Simulation summary

Calculations on Pt on In's site in InAl7N8 (space group Cm) (an ordered alloy) with r2SCAN with HSE06 band edges (remark: spin-orbit coupling matters here, and is left out; less sure for a partly filled d or f shell; an unsure finite-size correction; the host's gap may be too narrow) yield a transition level above valence band (-2/-3) of 4.20 eV and a transition level below conduction band (-2/-3) of 0.33 eV.

Calculations on the gas-phase dissociative ionization e⁻ + Ti(MeCp)H3 → Ti(MeCp)H2 + H⁺ + 2 e⁻ with PBE0-D3(BJ)//ωB97X-D3(BJ) (remark: not checked against measurements) yield a thermochemical threshold energy at 0 K of 15.92 eV.